| Compound | Symmetry | System | Functional | Remark | Result | experimental value |
|---|---|---|---|---|---|---|
| CaFe2O4-type BaDy₂O₄ | - | - | HSE06 | 4f levels left out | calculated direct band gap 4.75 eV | - |
| Ca₂B₅C₇ | #25 | - | r²SCAN | - | magnetization M 0.0 μB per atom | - |
| Cs2RbFeF6 | Fm-3m | (110) surface | r2SCAN+U | - | ionization potential (IP) 6.4 eV | - |
| SnGeS₂ | #160 | - | r²SCAN | - | volume 28 Å^3/atom | - |
| GeTe₂ | #164 | - | rev-vdW-DF2 | - | ρ_calc 6.53 g/cm^3; energy relative to the most stable decomposition products 82 meV per atom; total density of states (TDOS) at E_F 0.59 per eV per atom | - |
| Zn₂AuInSn₂Te₈ | #12 | - | r2SCAN+rVV10 | - | ρ_calc 6.60 g/cm^3; energy relative to the most stable decomposition products 122 meV per atom; cohesive energy (E_coh) 2.84 eV/atom; total density of states (TDOS) at E_F 0.39 per eV per atom | - |
| GaAl(BO₃)₂ | #148 | temperature: 300, mass of: Ga, mass: 27.0 | Boltzmann equation in r2SCAN, with Ga's mass set to 27 | - | directionally averaged κ_L at 300 K from the r2SCAN phonon BTE with one element's mass altered 33.79 W m⁻¹ K⁻¹; r2SCAN Boltzmann-transport lattice thermal conductivity κ_l along the best-conducting direction at 300 K after mass substitution on one element 34.65 W m⁻¹ K⁻¹; lowest directional κ_L at 300 K (r2SCAN, phonon BTE, mass of one element altered) 32.08 W m⁻¹ K⁻¹; κ_L,max/κ_L,min at 300 K (r²SCAN, BTE, mass of one element modified) 1.08; isotopically pure average lattice thermal conductivity at 300 K (r2SCAN, BTE, one element's mass changed) 34.38 W m⁻¹ K⁻¹; mean relative phonon linewidth at 300 K (BTE, r2SCAN, one element's mass changed) 0.66 % | - |
| TlBaLaSc2Se2S4 | Cc | (010) surface | r²SCAN | - | surface energy γ 0.5 J m-2 | - |
| SiO₂ | #206 | - | r²SCAN | - | ρ_calc 2.64 g/cm^3; energy relative to the most stable decomposition products 21 meV per atom; cohesive energy (E_coh) 6.45 eV/atom | SiO2 (hexagonal): density = 2650 kg/m³, or 2.65 g/cm³ (298 K); SiO2 (phase not stated): cohesive energy = 6.41 eV per atom |
| Ba2ZnN2 | I4/mmm | - | strained cells' levels (r2SCAN, without spin-orbit coupling) | - | CBM deformation potential E_def 3.9 eV | - |
| TlGeTaO₅ | #62 | - | r²SCAN | - | ρ_calc 7.93 g/cm^3; energy relative to the most stable decomposition products 80 meV per atom; cohesive energy (E_coh) 5.68 eV/atom | - |
| MgCdSb₂ | #19 | - | r2SCAN+rVV10 | - | calculated E_g 0.7 eV | - |
| Hg₅CdS₆ | #5 | - | HSE06 | - | ΔH_f -0.3 eV/atom | - |
| ZrTe3 | Cmcm | (041) surface | r2SCAN+D4 | - | workfunction 5.1 eV | - |
| NiCu3Zn2 | P4/mmm | spin-orbit: if heavy | r²SCAN | - | phonon-limited resistivity at 300 K along the most conductive direction (r2SCAN, with any spin-orbit correction) 2.80 uOhm cm; resistivity anisotropy ρ_max/ρ_min (r2SCAN, with any spin-orbit correction) 1.38; electron-phonon resistivity at 77 K in the Ziman approximation 0.53 uOhm cm; (1/ρ)(dρ/dT) of the phonon-limited resistivity at 300 K in r2SCAN with any SOC correction 0.362 % per K; Drude momentum relaxation time of electrons at 300 K in r2SCAN, with any spin-orbit coupling correction included 25.6 fs; plasma frequency ω_p (r²SCAN, with any spin-orbit correction) 7.47 eV | - |
| Cs₃Nb₂SbO₆F₆(1 0 0) surface | #13 | - | r²SCAN | - | surface energy γ 0.6 J m-2 | - |